Calculated properties

compound & symmetry & theory & remark & E_form [eV atom⁻¹] \\
\hline
GeCr2SiS6 & R3 & r²SCAN+rVV10 & not the ground state & -0.8 \\